First-principles data

4H-silicon carbide, Zr$_{C}$, 4H, C(k) site, charge state +1, 1 unpaired electron, off-center Zr, free-carrier scattering neglected, defect concentration 1×10²⁰ cm⁻³, directionally averaged by PBEsol (partly with r2SCAN force constants) + T-matrix and Boltzmann transport (remark: the same calculation in r2SCAN missed its lab check on dopants that give free carriers; the defect's scattering is probably a little low; leaves out scattering by the defect's spin or reorientation; from a small supercell, whose images affect the defect strongly) → lattice thermal conductivity at 300 K (with only the defect's force-constant change) 185 W/(m K)
w-aluminum nitride, K$_{Al}$, defect charge -2, concentration 1e20 cm⁻³, carrier-phonon scattering not included by r2SCAN + T-matrix and Boltzmann transport (remark: this method missed its lab check on dopants that give free carriers; the defect's scattering is probably a little low) → lattice thermal conductivity at 300 K (perpendicular to c) 123 W/(m K), lattice thermal conductivity at 300 K (along c) 123 W/(m K)